(001) V₄Rh surface (space group C2/m), 7.9 Å film
functional: r2SCAN
work function: 3.91 eV